Computed values

ZnTe doped to 10^18.2 cm⁻³ with arsenic, grown at 500 °C in 10^−1 bar of hydrogen with the anion chemical potential a fraction 0.51 of the way from the anion-poor to the anion-rich limit, and subsequently annealed at 250 °C by r2SCAN => log₁₀ of the hole density in cm⁻³ 18.05, supersaturation Δμ -0.358 eV